r2SCAN+D4 run on SCl3F3 [I-4] finished: formation enthalpy = -1.03 eV per atom
DFT-PBE run on Ba3MgS4 [I-43m] finished: formation enthalpy = -1.79 eV per atom
r2SCAN+U run on MnFeF5 [P321] finished: formation enthalpy = -2.68 eV per atom
DFT-r2SCAN run on W7In [P4/mmm], no spin finished: formation enthalpy = 0.28 eV per atom
HSEsol run on Rb2CuAuBr6 [I4/mmm] finished: formation enthalpy = -0.98 eV per atom
DFT-PBEsol run on LiBe3BO5 [P1] finished: formation enthalpy = -2.65 eV per atom
DFT-r2SCAN run on HfCuSn [P63/mmc] finished: formation enthalpy = -0.29 eV per atom
DFT-PBE run on Gd6BSb2 [P-62m] finished: formation enthalpy = -0.60 eV per atom
r2SCAN+U run on monoclinic LiFeBO3 [C2/c] finished: formation enthalpy = -2.24 eV per atom
r2SCAN+rVV10 run on CsTl4BrF4 [R-3m] finished: formation enthalpy = -1.85 eV per atom
r2SCAN+rVV10 run on Li4SrBi2 [R-3m] finished: formation enthalpy = -0.79 eV per atom
r2SCAN+rVV10 run on CsTlF2 [C2/c] finished: formation enthalpy = -2.40 eV per atom
DFT-r2SCAN run on AgAuF6 [R-3m] finished: formation enthalpy = -1.15 eV per atom
DFT-r2SCAN run on KBaMn2Bi3 [I4/mmm] finished: formation enthalpy = -0.55 eV per atom
r2SCAN+rVV10 run on Hg3Rh2S6 [C2/m] finished: formation enthalpy = -0.29 eV per atom
DFT-r2SCAN run on CaLaYO4 [Cmc21] finished: formation enthalpy = -3.58 eV per atom
DFT-r2SCAN run on NaFe(SO4)F [C2/c] finished: formation enthalpy = -1.88 eV per atom
DFT-PBE run on YAs [P63/mmc], no spin finished: formation enthalpy = -1.42 eV per atom [experiment: YAs (NaCl structure, Fm-3m): formation enthalpy -77.4 kcal/mol]
rev-vdW-DF2 run on Tl2PdSe2 [Pbam] finished: formation enthalpy = -0.36 eV per atom
r2SCAN+U run on Sr2FeCrO6 [I4mm] finished: formation enthalpy = -2.43 eV per atom
HSE06+D3 run on skippenite (Bi2TeSe2) [R-3m] finished: formation enthalpy = -0.34 eV per atom [experiment: formation enthalpy -0.265 eV/atom]
DFT-r2SCAN run on K2AlF5·H2O [Cmcm] finished: formation enthalpy = -2.85 eV per atom
DFT-r2SCAN run on Mn3Os [Cmcm] finished: formation enthalpy = -0.07 eV per atom
r2SCAN+U run on RbZnGaF6 [Imma], no spin finished: formation enthalpy = -2.90 eV per atom
DFT-r2SCAN run on RaBaCoF6 [I4mm] finished: formation enthalpy = -3.52 eV per atom
DFT-HSE06 run on LiBeN [Pnma] finished: formation enthalpy = -0.83 eV per atom
r2SCAN+rVV10 run on CsCuCl3 [R-3] finished: formation enthalpy = -1.35 eV per atom
DFT-r2SCAN run on LaEuIn4 [P63/mmc] finished: formation enthalpy = -0.62 eV per atom
r2SCAN+rVV10 run on Ba2VSeS4 [C2/m] finished: formation enthalpy = -1.67 eV per atom
DFT-PBE run on LaN2 [P42/mnm] finished: formation enthalpy = -0.87 eV per atom
r2SCAN+rVV10 run on Tl2Pb(SeO4)2 [R-3m] finished: formation enthalpy = -1.02 eV per atom
r2SCAN+rVV10 run on Se2Br [Cm] finished: formation enthalpy = 0.04 eV per atom